DFT results

* GeSi$_5$ in Imm2: r²SCAN volumetric mass density 2.877 g/cm³, mean nearest-neighbour distance 2.360 angstrom, a-axis lattice constant 3.871 angstrom, lattice parameter b 11.61 angstrom, cell length c 5.473 angstrom, average of the 4 shortest interatomic distances from the Ge site 2.397 angstrom